DFT (PBEsol) predicts that SnZnSbP (#9) has an enthalpy of mixing ΔH_mix from the I4̄2d end members ZnSnSb₂ and ZnSnP₂ of 20.78 meV/atom.